Task: estimate the DFT-r2SCAN result for GaIrScZn [No. 31].
Answer: formation energy -0.68 eV per atom

Task: estimate the r2SCAN+rVV10 result for Co₂Sb₂Se₅ [No. 26] (without spin polarization).
Answer: formation energy -0.22 eV per atom

Q: What does r2SCAN+rVV10 give for Bi₂GeSe₅ [No. 14]?
A: The formation energy is -0.38 eV per atom.

Task: estimate the r2SCAN+rVV10 result for zinc-blende beryllium monosulfide [No. 216].
Answer: formation energy -1.24 eV per atom
Experiment gives it a formation enthalpy of -238 kJ/mol, or -1.23 eV/atom (298 K).

Task: estimate the r2SCAN+rVV10 result for Au2SbI [P-3].
Answer: formation energy -0.06 eV per atom

Q: What does DFT-r2SCAN give for Zr2Mn3Be14 [R-3m] (no spin)?
A: The formation energy is -0.04 eV per atom.

Q: What does DFT-r2SCAN give for O₅Sc₃ [No. 1]?
A: The formation energy is -3.51 eV per atom.

Q: What does DFT-r2SCAN give for Cu₈O₁₆Sr₃Y [No. 81]?
A: The formation energy is -1.57 eV per atom.

Task: estimate the DFT-r2SCAN result for Ba2MgIrO6 [Fm-3m].
Answer: formation energy -2.32 eV per atom

Q: What does r2SCAN+U give for CrWO4 [I41md]?
A: The formation energy is -2.25 eV per atom.

Q: What does r2SCAN+rVV10 give for Pt3P4 [Cc]?
A: The formation energy is -0.66 eV per atom.

Q: What does DFT-r2SCAN give for Pd6B [P-3m1] (no spin)?
A: The formation energy is -0.12 eV per atom.

Task: estimate the r2SCAN+rVV10 result for AsF₈Sc [No. 14].
Answer: formation energy -3.06 eV per atom

Q: What does DFT-r2SCAN give for NaNi3Te2O12 [P-3]?
A: The formation energy is -1.05 eV per atom.

Task: estimate the DFT-r2SCAN result for NaLaV2O5F [Pmma].
Answer: formation energy -3.01 eV per atom

Task: estimate the DFT-r2SCAN result for SiW₉ [No. 123].
Answer: formation energy -0.05 eV per atom